[transition-state theory on HSE06-D3(BJ)//r2SCAN+rVV10 (no better than guessing on published processes)] wurtzite CoO(0001) with 5.7 bridging OH per nm² (a model of cobalt's native oxide) versus amorphous SiO2 with 4.1 OH per nm², initial uptake of Mo(CO)6 with no inhibitor, precursor at 10 Pa (remark: r2SCAN+rVV10 missed its lab check on sticking probabilities; first steps on ideal surfaces, not a film's selectivity; one patch of a glass that a learned potential made; the slab has a lower form; this approach missed its lab check on selectivity): decades of uptake selectivity, oxidised Co over SiO2, at 150 °C = -6.3, decades of uptake selectivity, oxidised Co over SiO2, at 250 °C = -5.2, decades of uptake selectivity, oxidised Co over SiO2, at 350 °C = -4.5